Simulation summary

ZrSnO4 in I41/a | rigid-ion Morse (force field) | cell volume per atom 11 A^3/atom
Al3AsSb2 in P3m1, (11-20) surface, 8.5 Å film | DFT-PBE | E_vac − E_VBM 4.8 eV
tetragonal Th₂N₂Se in I4/mmm, tetragonal | DFT-HSE06 | theoretical largest spacing between adjacent energy levels near the Fermi level 2.616 eV | theoretical gap between the highest occupied and lowest unoccupied levels 2.616 eV
double perovskite Cs2AgInBr6 in Fm-3m | PET-OMat-S+D3(BJ) (machine-learned potential) | E_form -1.4 eV atom⁻¹
GaAl₅Se₄S₂, 2D form | DFT-PBE (remark: doubtful) | E_vac − E_VBM 6.1 eV
GdCuAs2 in P4/nmm | MACE-MPA-0 (machine-learned potential) | cell volume per atom 19 A^3/atom
orthorhombic Ta₃Ge₂Si₄ in C222, orthorhombic | PET-OMat-S (machine-learned potential) | E_form -0.4 eV atom⁻¹
MgTe in F-43m, (110) surface, 16.1 Å film | PBE+D3 | conduction band minimum below the vacuum level 2.9 eV